{"formula": "non-crystalline SiO2 with 4.1 surface OH groups per square nanometer", "case": "reaction [C6H4N3]* + HfCp(NMe2)3 → NMe2* + [C6H4N3]Hf(C5H5)(NMe2)2 (HfCp(NMe2)3 = (cyclopentadienyl)tris(dimethylamido)hafnium) at a full inhibitor layer of benzotriazole (bound by benzotriazole + OH* → C6H4N3* + H2O; 2.1 per nm²), less one molecule per cell,, 1.45 nm² supercell, gas pressure 10 Pa", "xc": "transition-state theory on rev-vdW-DF2//r2SCAN+rVV10", "remark": "not checked against measurements; an unconfirmed saddle; one patch of a glass that a learned potential made; the reference layer relaxed to a lower form; the slab has a lower form; with estimated vibrations", "log10 of the rate constant from the adsorbed state in s⁻¹ at 250 °C": 1.1}